DFT results

When the (100) surface of CsKPdH4 [I-4m2] (9.1 Å film) is calculated with AM05, the electron affinity (EA) is 1.3 eV. We ran r2SCAN+rVV10 on a freestanding sheet of VPt$_3$S$_2$Se$_6$ and found that its electron affinity (EA) is 5.1 eV. We ran HSE06 on the (001) surface of Na3Ca2TaO6 [Fddd] (14.6 Å film) and found that its electron affinity (EA) is 0.8 eV. We ran r2SCAN on NaSnF$_2$Cl (001) [No. 11] (thickness t = 7.7 Å) and found that its electron affinity (EA) is 2.3 eV. We ran HSE06 on Sr$_2$Au$_2$PAs (11-20) [No. 187] (thickness t = 4.4 Å) and found that its electron affinity (EA) is 2.6 eV. When Rb$_2$MgCl$_2$I$_2$ (100) [No. 139] (thickness t = 12.7 Å) is calculated with HSE06, the electron affinity (EA) is 1.8 eV. We ran r2SCAN+rVV10 on the (110) surface of ZrGeO4 [I41/amd] (4.7 Å film) and found that its electron affinity (EA) is 4.2 eV. We ran PBEsol on the (100) surface of RbLiWO4 [I-4] (5.8 Å film) and found that its electron affinity (EA) is 1.7 eV. We ran optB88-vdW on a neutral S vacancy (site 3 of 5) in a sheet of Sn2PtS5Se (27-atom cell) (remark: doubtful) and found that its electron affinity (EA) is 4.9 eV. When CdHg$_4$Se$_3$Te$_2$ (100) [No. 44] (thickness t = 8.9 Å) is calculated with LDA, the electron affinity (EA) is 4.7 eV. When a freestanding sheet of ordered GaTe$_{0.5}$S$_{0.5}$ [No. 164] (4L) is calculated with rev-vdW-DF2, the electron affinity (EA) is 4.9 eV. When a sheet of NaTaBr6 [C2/m] (2 layers) is calculated with r2SCAN, the electron affinity (EA) is 5.0 eV. When the (010) surface of KNaC2 [Pnma] (10.9 Å film) is calculated with PBEsol, the electron affinity (EA) is 1.0 eV. When Cs$_2$PbZn$_2$S$_4$ (010) [No. 12] (thickness t = 6.1 Å) is calculated with HSE03+SOC, the electron affinity (EA) is 1.3 eV. We ran r2SCAN+D3(BJ)-ATM+SOC on LiBa$_2$AgP$_2$ (11-20) [No. 187] (thickness t = 6.7 Å) and found that its electron affinity (EA) is 2.0 eV. We ran PBEsol on HgZn$_4$S$_4$Se (010) [No. 44] (thickness t = 7.8 Å) and found that its electron affinity (EA) is 4.2 eV. We ran PBEsol+D3(BJ) on CdZn$_4$S$_2$Te$_3$ (11-20) [No. 160] (thickness t = 4.2 Å) and found that its electron affinity (EA) is 3.0 eV. We ran HSEsol on MgAcReO$_6$ (11-20) [No. 149] (thickness t = 7.9 Å) and found that its electron affinity (EA) is 5.1 eV. When a freestanding sheet of W$_3$Mo$_2$S$_5$Se$_5$ [No. 8] (1-layer) is calculated with r2SCAN+D3(BJ) (remark: doubtful), the electron affinity (EA) is 3.9 eV. We ran HSE06 on SrScCuSeTe$_2$ (110) [No. 63] (thickness t = 4.0 Å) and found that its electron affinity (EA) is 3.5 eV. We ran LDA on a film with its surfaces parallel to the (010) planes of strontium tungsten oxide (film thickness ~12 Å, plane indexed on the ordered lattice, Se replacing the outermost O atoms) and found that its electron affinity (EA) is 4.7 eV. We ran HISS on a freestanding sheet of InBiS and found that its electron affinity (EA) is 3.1 eV. When a sheet of CdGeBr4 [C2/m] (1 layer) is calculated with HSE06, the electron affinity (EA) is 3.4 eV. We ran LDA on zinc tin trioxide (010) [No. 30] (thickness t = 15.6 Å) and found that its electron affinity (EA) is 5.3 eV.